We ran r²SCAN on the (211) surface of Ba3SrTi2Re2O12 (Pn-3m) and found that its surface energy per unit area is 1.47 J/m2.

When the (0001) surface of LiAsF6 (lithium hexafluoroarsenate) (R-3) is calculated with r²SCAN, the surface energy per unit area is 0.26 J/m2.

When the (10-10) surface of YMn3B2 (P6/mmm) is calculated with r²SCAN, the surface energy per unit area is 2.10 J/m2.

We ran r²SCAN on the (101) surface of RhPdSn (Pnma) and found that its surface energy per unit area is 1.37 J/m2.

When the (111) surface of ZrNb3Mn8 (P-4m2) is calculated with r²SCAN, the surface energy per unit area is 2.24 J/m2.

When the (110) surface of Mn2P (dimanganese phosphide) (Fm-3m) is calculated with r²SCAN, the surface energy per unit area is 1.40 J/m2.

When the (001) surface of MnFeAl (I4mm) is calculated with r²SCAN, the surface energy per unit area is 1.56 J/m2.

When the (211) surface of chalcopyrite AgGaS2 (I-42d) is calculated with r²SCAN, the surface energy per unit area is 0.56 J/m2.

We ran r²SCAN on the (11-20) surface of MnFe (R-3m) and found that its surface energy per unit area is 1.95 J/m2.

When the (021) surface of ZnGeSb2 (P21/c) is calculated with r2SCAN+rVV10 (remark: perhaps lowered by a distortion), the surface energy per unit area is 0.43 J/m2.

When the (114) surface of TmFePd6 (P4/mmm) is calculated with r²SCAN, the surface energy per unit area is 1.57 J/m2.

We ran r²SCAN on the (0001) surface of TiNiGe (P3m1) (NSP calculation) and found that its surface energy per unit area is 1.91 J/m2.

When the (110) surface of Th4CoPd14In (C2/m) is calculated with r²SCAN, the surface energy per unit area is 1.49 J/m2.

When the (001) surface of NbIrCu (Pnma) is calculated with r²SCAN, the surface energy per unit area is 2.48 J/m2.

When the (3-1-21) surface of YPd4Ga3 (R3) is calculated with r²SCAN, the surface energy per unit area is 1.20 J/m2.

When the (11-20) surface of Na2MgSc2Te5 (P3m1) is calculated with r²SCAN, the surface energy per unit area is 0.53 J/m2.